DFT results

Crystal  Symmetry  Method  Bulk modulus B<sub>0</sub> [GPa]
AsAu<sub>3</sub>Te<sub>4</sub>  I-42m, No. 121  PET-OMat-S (machine-learned potential)  49
Ga<sub>6</sub>InP<sub>7</sub>  R3m, No. 160  GGA-PBEsol  81
Ge<sub>2</sub>LaPtSi  I4mm, No. 107  HSE  115
SbY<sub>2</sub>Zn  Amm2, No. 38  GGA-PBEsol  74
PSbSiZn  I2<sub>1</sub>2<sub>1</sub>2<sub>1</sub>, No. 24  DFT-LDA  75
NaCuSe  P-6m2  vdW-DF  36
K<sub>4</sub>STe  R-3m, No. 166  PET-OMat-S (machine-learned potential)  15
C<sub>3</sub>Ga<sub>2</sub>ScZr<sub>6</sub>  C2/m, No. 12  MACE-MPA-0 (machine-learned potential)  80
H<sub>3</sub>I<sub>3</sub>S<sub>3</sub>TiZr<sub>2</sub>  Cm, No. 8  rVV10  46
SSe<sub>5</sub>Sn<sub>3</sub>  P3m1, No. 156  HSE06+D3(BJ)  41
CuNiP<sub>2</sub>Sr  I-4m2, No. 119  HSE  106
HfLiSc<sub>2</sub>  P4/mmm, No. 123  HSE  41
CuPd<sub>2</sub>Pt  P4/mmm, No. 123  GGA-PBEsol  216
Co<sub>3</sub>FeGa<sub>4</sub>  P4/mmm, No. 123  MACE-MPA-0 (machine-learned potential)  158
AlCu<sub>2</sub>Rh  F-43m, No. 216  MACE-MPA-0 (machine-learned potential)  161
HfN<sub>4</sub>TaTi<sub>2</sub>  I4/mmm, No. 139  GGA-PBEsol  309